DFT results

Calculations on SrFeTeO6 (space group C2) (at 600 K) with r2SCAN+U yield an ω at 50% κ$_{ph}$ accumulation of 70 cm⁻¹ and an ω at 90% κ$_{ph}$ accumulation of 273 cm⁻¹.

Calculations on AgF$_{6}$FeZn (space group P-31c, trigonal) with r2SCAN+U and HSE06 yield a static dielectric constant of 6.8.

Calculations on anticotunnite Mg$_{2}$Si with r2SCAN yield an average on-site force constant of Mg of 66 N/m and an average on-site force constant of Si of 97 N/m.

With r2SCAN, we obtain for LiSmGe (space group P-62m) an average on-site force constant of Li of 46 N/m, an average on-site force constant of Sm of 100 N/m and an average on-site force constant of Ge of 91 N/m.

Calculations on holes in LaV3O9 (space group P21/m) with r2SCAN+SOC (remark: The holes are so heavy that they may hop rather than move in bands, which the calculation assumes) yield a (PF/τ)_max (300 K) of 10 ×10¹⁰ W/(m K² s), a (PF/τ)_max (600 K) of 11 ×10¹⁰ W/(m K² s) and a (PF/τ)_max (900 K) of 11 ×10¹⁰ W/(m K² s).

Calculations on FeNiSb$_{2}$Zr$_{2}$ (space group I-42d, tetragonal) (T = 300 K) with r2SCAN yield a median mean free path of heat-carrying phonons of 44 nm, a median velocity of the phonons responsible for heat conduction of 2.9 km/s and a median relaxation time of heat-carrying phonons of 14 ps.

With r2SCAN, we obtain for BBrO$_{3}$Pb$_{2}$ (space group P321, trigonal) a r.m.s. amplitude of thermal vibration of Pb along the c-axis at T = 298 K of 0.123 Å, a root mean square atomic displacement (Pb, ⊥ c, 298 K) of 0.114 Å, a r.m.s. amplitude of thermal vibration of B along the c-axis at T = 298 K of 0.136 Å, a root mean square atomic displacement (B, ⊥ c, 298 K) of 0.099 Å, a r.m.s. amplitude of thermal vibration of O along the c-axis at T = 298 K of 0.163 Å and a root mean square atomic displacement (O, ⊥ c, 298 K) of 0.117 Å.

With HSE06+SOC, we obtain for n-type carriers in B1 CHf a Seebeck coefficient at 900 K and a carrier concentration of 1e+18 cm⁻³ of -23 μV K⁻¹, a Seebeck coefficient at 900 K and a carrier concentration of 1e+19 cm⁻³ of -23 μV K⁻¹, a Seebeck coefficient at 900 K and a carrier concentration of 1e+20 cm⁻³ of -23 μV K⁻¹ and a Seebeck coefficient at 900 K and a carrier concentration of 1e+21 cm⁻³ of -24 μV K⁻¹.

Calculations on RbLi(NH2)2 (space group Pnma) with r2SCAN+rVV10 yield a square root of the a-axis mean-square displacement of N at 298 K of 0.137 Å, a root-mean-square displacement of nitrogen atoms along b at 298 K of 0.137 Å, a r.m.s. amplitude of thermal vibration of N along the c-axis at T = 298 K of 0.138 Å, a square root of the a-axis mean-square displacement of H at 298 K of 0.227 Å, a root-mean-square displacement of hydrogen atoms along b at 298 K of 0.236 Å and a r.m.s. amplitude of thermal vibration of H along the c-axis at T = 298 K of 0.221 Å.

Calculations on AgC$_{3}$N$_{2}$H$_{6}$S (space group P-1, triclinic) with r2SCAN+rVV10 (remark: without LO-TO splitting) yield a top zone-centre optical mode of 3492 cm⁻¹.

With r2SCAN+rVV10 and r2SCAN, we obtain for C12H22CaO14 (space group C2) (remark: signs depend on the cell's orientation) a piezoelectric stress constant (e$_{14}$) of -0.05 C/m², a piezoelectric stress constant (e$_{16}$) of 0.01 C/m², a piezoelectric stress constant (e$_{21}$) of -0.02 C/m², a piezoelectric stress constant (e$_{22}$) of 0.13 C/m², a piezoelectric stress constant (e$_{23}$) of 0.12 C/m² and a piezoelectric stress constant (e$_{25}$) of -0.06 C/m².

With r2SCAN, we obtain for O$_{7}$Sn$_{2}$Sr$_{3}$ (space group I4/mmm, tetragonal) a theoretical bandgap energy of 2.96 eV.

Calculations on positive charge carriers (holes) in GaGeHSr (space group P3m1, trigonal) with HSE06+SOC yield a Seebeck coefficient at 600 K and a carrier concentration of 1e+18 cm⁻³ of 502 μV K⁻¹, a Seebeck coefficient at 600 K and a carrier concentration of 1e+19 cm⁻³ of 311 μV K⁻¹, a Seebeck coefficient at 600 K and a carrier concentration of 1e+20 cm⁻³ of 154 μV K⁻¹ and a Seebeck coefficient at 600 K and a carrier concentration of 1e+21 cm⁻³ of 62 μV K⁻¹.

With HSE06, we obtain for SSe$_{3}$Sn$_{2}$ (space group Pm, monoclinic) an optical dielectric constant of 8.09, an index of refraction (n) of 2.84, a Δn of 0.493, a sub-bandgap reflectance of 0.230 and an electronic polarizability of 25.7 Å³ per formula unit.

Calculations on electrons in CaNbO2N (space group Pmc21) with r2SCAN+SOC yield a (PF/τ)_max (300 K) of 21 ×10¹⁰ W/(m K² s), a (PF/τ)_max (600 K) of 47 ×10¹⁰ W/(m K² s) and a (PF/τ)_max (900 K) of 63 ×10¹⁰ W/(m K² s).

With r2SCAN, we obtain for A15 Nb3Si (space group Pm-3n) a Nb-projected ⟨ω$_{ph}$⟩ of 147 cm⁻¹ and a Si-projected ⟨ω$_{ph}$⟩ of 256 cm⁻¹.